{"compound": "NaCl-type barium monoxide", "method": "PBE+D4", "volume [Å³/atom]": 21.5}
{"compound": "NbSSe", "space_group": "No. 187", "system": "-3% uniaxial strain along [0001]", "method": "PBE+D3(BJ)", "mean transverse strain [%]": 0.229}
{"compound": "SrBa2F6", "space_group": "No. 164", "method": "r²SCAN", "remark": "doubtful", "hole mass (harmonic mean over directions) [m_e]": 5.834}
{"compound": "Hf6C5", "space_group": "C2/m", "method": "SevenNet-0 (machine-learned potential)", "shear modulus (Hill average) [GPa]": 111.6, "Young's modulus (Hill average) [GPa]": 283.9}
{"compound": "ordered Bi2Se1.5Te1.5", "space_group": "No. 6", "system": "+1% biaxial strain in the (001) plane", "method": "PBE+D3(BJ)", "lattice constant a [Å]": 11.93, "lattice constant b [Å]": 4.274, "lattice constant c [Å]": 12.08, "density [g/cm³]": 7.850, "mean distance to the nearest neighbour [Å]": 2.891, "shortest distance from Te to its first shell of neighbours [Å]": 2.947}
{"compound": "Ag3Cu2NiSn2", "space_group": "No. 25", "method": "r²SCAN", "density of states within about 0.2 eV of the Fermi level [states/eV per atom]": 0.337}
{"compound": "MoAl", "space_group": "No. 65", "method": "PBEsol", "remark": "without LO-TO splitting", "highest zone-center phonon frequency [cm-1]": 364}
{"compound": "Co4GeSi3", "space_group": "R3", "method": "GFN1-xTB (tight binding)", "volume [Å³/atom]": 11.6}